Calculated properties

orthorhombic RbHS in Cmcm, at 4.5 GPa by PBEsol → calculated band-gap energy 2.80 eV